When intermetallic CoPtAgAl (P4mm) is calculated with DFT-PBE, the in-plane Drude plasma frequency is 4.782 eV, the c-axis Drude plasma frequency is 4.543 eV, the mean ρ0 × λ over crystal directions is 10.23 10⁻¹⁶ Ω m², the basal-plane resistivity scaling figure of merit (ρ0λ) is 8.803 10⁻¹⁶ Ω m², the (ρλ)_c is 15.13 10⁻¹⁶ Ω m² and the Poisson's ratio (Voigt–Reuss–Hill average) is 0.389.
We ran DFT-PBEsol on CoNiCu (I4mm) and found that its in-plane Drude plasma frequency is 6.239 eV, its c-axis Drude plasma frequency is 5.842 eV, its mean ρ0 × λ over crystal directions is 6.768 10⁻¹⁶ Ω m², its basal-plane resistivity scaling figure of merit (ρ0λ) is 6.260 10⁻¹⁶ Ω m², its (ρλ)_c is 8.077 10⁻¹⁶ Ω m² and its Poisson's ratio (Voigt–Reuss–Hill average) is 0.303.
We ran DFT-PBEsol on 6R-calcium disilicide (R-3m) (initial space group R-3m, form 2) (remark: doubtful) and found that its in-plane Drude plasma frequency is 3.189 eV.